Simulation summary

With PET-OMat-S (machine-learned potential), we obtain for CoPTe [Pmn21] a bulk modulus of 121 GPa.
With PBEsol, we obtain for a (010)-oriented slab of CaPtGa2 (thickness of about 10 Å, with substitution of the outermost Ca by Eu) a work function of 2.8 eV.
Calculations on the point defect Nb_Ir in iridium pernitride (IrN2) [P21/c] (4.17% Nb-doped) with HSE06 yield a lattice constant a of 4.813 Å, a lattice constant b of 4.881 Å, a lattice constant c of 4.848 Å, a mean distance from the doped site to its 6 nearest neighbours of 2.117 Å and a change in volume per atom of 0.609 %.
With r2SCAN, we obtain for a (100)-oriented TiV2N surface [P4/nmm] (6.0 Å thick film) a density of states within about 0.2 eV of the Fermi level of 1.019 states/eV per atom.
With PBEsol, we obtain for a (100)-oriented Cs2HfCl4Br2 surface [C2/m] (12.7 Å thick film) an electron affinity of 2.4 eV.
Calculations on a (110)-oriented Ti4RuAg surface [P4/mmm] (4.2 Å thick film) with mBEEF yield a work function of 4.1 eV.
With r2SCAN, we obtain for neutral antisite Mn on the Y sublattice in monoclinic Y2CrMnO6 [P2_1/c] (40-atom supercell) (remark: not the ground state) a net spin moment of the cell of 32 μB and a largest spin moment on one atom of 4.305 μB.
Calculations on a two-dimensional structure of NbSe2IBr [P-1] (N = 4 layers) with LDA (remark: doubtful) yield a hole mass (harmonic mean over directions) of 1.986 m_e.